Q: What does r²SCAN give for intermetallic V2MoZn (space group No. 123)?
A: The ε′(633 nm) is 2.5 and the dielectric loss factor ε″ at 633 nm wavelength is 37.

Q: What does r2SCAN+rVV10 give for AgTeSe3 (space group No. 12)?
A: The ε′(633 nm) is 11 and the dielectric loss factor ε″ at 633 nm wavelength is 5.2.

Task: estimate the r²SCAN result for Ti3RhAl2N (titanium rhodium aluminum nitride) (space group No. 227).
Answer: ε′(633 nm) -3.4 and dielectric loss factor ε″ at 633 nm wavelength 17

Task: estimate the r2SCAN+rVV10 result for Ti3TaSe8 (titanium tantalum selenide) (space group No. 166).
Answer: ε′(633 nm) -0.23 and dielectric loss factor ε″ at 633 nm wavelength 6.8

Task: estimate the r²SCAN result for intermetallic In6Ga7 (space group No. 166).
Answer: ε′(633 nm) -50 and dielectric loss factor ε″ at 633 nm wavelength 16

Task: estimate the r²SCAN result for intermetallic Rh3Zn7 (space group No. 12).
Answer: ε′(633 nm) -3.8 and dielectric loss factor ε″ at 633 nm wavelength 13

Task: estimate the r2SCAN+rVV10 result for Sn6As2TeSe3 (space group No. 12).
Answer: ε′(633 nm) -6.9 and dielectric loss factor ε″ at 633 nm wavelength 58

Q: What does r²SCAN give for intermetallic Mg2Rh2Ga (space group No. 127)?
A: The ε′(633 nm) is 1.7 and the dielectric loss factor ε″ at 633 nm wavelength is 14.

Q: What does r2SCAN+rVV10 give for AcHI (space group No. 166)?
A: The ε′(633 nm) is 7.7 and the dielectric loss factor ε″ at 633 nm wavelength is 12.

Task: estimate the r²SCAN result for intermetallic MgRh2Ga5 (space group No. 71).
Answer: ε′(633 nm) -3.6 and dielectric loss factor ε″ at 633 nm wavelength 21

Task: estimate the r²SCAN result for intermetallic ZrCu3Zn2 (space group No. 194).
Answer: ε′(633 nm) -8.9 and dielectric loss factor ε″ at 633 nm wavelength 17

Task: estimate the r²SCAN result for intermetallic MgPt3In2 (space group No. 10).
Answer: ε′(633 nm) -8.6 and dielectric loss factor ε″ at 633 nm wavelength 12

Task: estimate the r²SCAN result for HfPd6Sb (hafnium palladium antimonide) (space group No. 123).
Answer: ε′(633 nm) 7.7 and dielectric loss factor ε″ at 633 nm wavelength 27

Task: estimate the r²SCAN result for intermetallic Ca2Pd2Al (space group No. 71).
Answer: ε′(633 nm) -7.1 and dielectric loss factor ε″ at 633 nm wavelength 8.9

Q: What does r²SCAN give for intermetallic Ca4ZrPd5 (space group No. 123)?
A: The ε′(633 nm) is -10 and the dielectric loss factor ε″ at 633 nm wavelength is 9.6.

Q: What does r²SCAN give for CaZn4Ge3 (calcium zinc germanide) (space group No. 123)?
A: The ε′(633 nm) is 8.4 and the dielectric loss factor ε″ at 633 nm wavelength is 24.

Task: estimate the r²SCAN result for intermetallic Zr5Ru4Au (space group No. 123).
Answer: ε′(633 nm) 1.9 and dielectric loss factor ε″ at 633 nm wavelength 20

Q: What does r²SCAN give for intermetallic Hf5Ru6Ga (space group No. 71)?
A: The ε′(633 nm) is 11 and the dielectric loss factor ε″ at 633 nm wavelength is 22.

Task: estimate the r²SCAN result for Nb2CrB2 (niobium chromium boride) (space group No. 127).
Answer: ε′(633 nm) 6.8 and dielectric loss factor ε″ at 633 nm wavelength 27

Task: estimate the r²SCAN result for intermetallic Ca2Ir (space group No. 140).
Answer: ε′(633 nm) 0.13 and dielectric loss factor ε″ at 633 nm wavelength 11

Q: What does r²SCAN give for intermetallic Sc4NiRh2Ag (space group No. 166)?
A: The ε′(633 nm) is -3.7 and the dielectric loss factor ε″ at 633 nm wavelength is 8.6.

Task: estimate the r²SCAN result for intermetallic Ba4PdAu (space group No. 123).
Answer: ε′(633 nm) -4.5 and dielectric loss factor ε″ at 633 nm wavelength 4.1

Q: What does r²SCAN give for intermetallic Th3Al2 (space group No. 127)?
A: The ε′(633 nm) is -13 and the dielectric loss factor ε″ at 633 nm wavelength is 28.

Task: estimate the r²SCAN result for tetragonal hafnium(II) hydride.
Answer: ε′(633 nm) 0.08 and dielectric loss factor ε″ at 633 nm wavelength 18